Computed values

1. tetragonal (P42/nmc) Hf0.5Zr0.5O2 with Ce on 9.38% of the cation sites, stress-free, one quasi-random Zr15Hf14Ce3O64 cell: r²SCAN (remark: the same calculation in r2SCAN+rVV10 missed its lab check) energy above the polar orthorhombic phase (Pca2_1) 35.8 meV per formula unit
2. few-layer WS2 (N = 4) with AbA BaB AbA BaB stacking order, stacking sequence read from the bottom up, capital letters denote anions: rev-vdW-DF2 with spin-orbit coupling (remark: not checked against measurements) zone-center VBM energy with the top-side vacuum level set to zero -5.390 eV, VBM weight on layer 1 from the bottom 10 %, VBM weight on layer 2 from the bottom 40 %, VBM weight on layer 3 from the bottom 40 %, VBM weight on layer 4 from the bottom 10 %, E_CBM(0.53 Γ→K) − E_vac (top side) -4.340 eV
3. gaseous ZrI4, name: zirconium tetraiodide: ωB97M-V//ωB97X-D3(BJ) vertical IE 9.55 eV
4. zinc-blende InP (F-43m), N on P's site next to a vacancy of P, charge +3, Cs symmetry, local vibrational mode: the 2nd highest of 3: r²SCAN change in harmonic vibrational frequency on ¹⁵N labelling of the ¹⁴N atom of the defect -13.8 cm-1
5. GaP, P-site H, neutral charge state, relaxed off-site H, interstitial-vacancy-like configuration: r2SCAN + T-matrix and Boltzmann transport (remark: this method missed its lab check) defect concentration at which κ_latt(300 K) is 10% below its defect-free value 1.6e+18 per cm³, defect concentration at which κ_latt(300 K) is 50% below its defect-free value 2.6e+19 per cm³
6. inverse spinel O4SnZn2 (P4122, tetragonal), Zn-site Gd, 4c Wyckoff site, 4 O neighbors, mean distance 1.99 Å: HSE06 r_min(Gd–O), charge state q = +1 2.13 angstrom, Gd off-site displacement, q = +1 0.02 angstrom
7. freestanding (100)-oriented nonpolar Pbcn ZrO2 thin film with a thickness of 6 cation layers, ε∥ = +1.5% (biaxial), both faces clean, (hkl) in the 5.0 × 5.6 × 5.2 Å setting: HSE06 on r2SCAN+rVV10 geometries (remark: not checked against measurements) relative energy of the identically strained bulk counterpart (unstrained monoclinic P21/c bulk taken as zero) 104.8 meV per cation
8. a-In2O3, O atom (bonded to 3 In at 2.04 to 2.10 Å) (the highest in coupling of 3 such), defect-free quenched configuration #1: r2SCAN with semicore states (remark: such values missed their lab check; a learned potential made the glass) ¹⁷O C_Q 4.93 MHz
9. surface reaction N2(ad) → 2 N(ad) on Ru(0001) with coadsorbed NH (9.8 nm⁻²), lateral cell area: 1.02 nm²: rev-vdW-DF2 (remark: this method missed its lab check on clean surfaces' barriers; the barrier may be too high, as the path starts above the reactants' lowest state; the layer rearranges into a higher form than its reference, and a lower one may exist) Ea of the reverse step, with the products adsorbed apart as the reference 2.07 eV, TS energy vs. gas-phase reactant 2.01 eV, difference in gas-referenced transition-state energy between the covered and clean surfaces (covered − clean) 1.31 eV
10. gaseous YCp, name: (cyclopentadienyl)yttrium: B2GP-PLYP-D3(BJ)//ωB97X-D3(BJ) (remark: a ground state's spin is unsure) electronic energy of the triplet state with respect to the singlet state 0.49 eV
11. amorphous InGaZnO4 with 6.9 OH per nm², C atom (bonded to H and 2 O) of intact adsorbed HCOOH, coverage 0.86 per nm²: HSE06 ΔSCF on r2SCAN+rVV10 geometries (remark: its lab check passed, but had no case like this; one small patch, and a learned potential made the glass; the surface is metastable, as it has a lower form; less sure, as electrons probably drifted into a level that the hole pulls down) C 1s core-level binding energy (CLBE, from the surface's pre-adsorption vacuum level, aligned to one measured peak) 294.43 eV
12. aqueous cleavage of the Si-O bond of Si(OH)2(O⁻)-OSiH3 (a cluster model of SiO2 in an alkali) by HF2⁻, microsolvated by 3 extra waters, 1 mol/L etchant, associative route: DLPNO-CCSD(T)/CBS//B3LYP-D4 plus ωB97M-V/SMD solvation (remark: this method missed its lab check; the change with temperature is unreliable; continuum solvation is poor at so high a charge) log10(k_Eyring/s⁻¹) per bond at 80 °C with 1 mol/L etchant 4.5
13. GaN:Sc (layered hexagonal, planarity enforced, 33.3% of all cation sites, alternate (0001) planes doped), σ = 0, Ga32Sc16N48 supercell: r²SCAN lattice parameter a 3.470 angstrom, cell length c 4.523 angstrom
14. Au4In2K (I4/mcm, tetragonal), r²SCAN geometry: r²SCAN ⟨vF⟩ 9.88 ×10⁵ m/s
15. cubic (B1) Al0.75Sc0.25N with 6.25% Zn on the cation sublattice and 2.08% compensating vacancies on the N sublattice, stress-free, Al33Sc12Zn3N47 SQS supercell, one configuration: r2SCAN+rVV10 (remark: this method missed its lab check) energy referenced to the wurtzite polymorph 148.6 meV per formula unit
16. the gas-phase dissociative ionization e⁻ + PtOF → PtF⁺ + O + 2 e⁻: r2SCAN-D4//ωB97X-D3(BJ) (remark: not checked against measurements; a ground state's spin is unsure) thermochemical threshold at 0 K 14.71 eV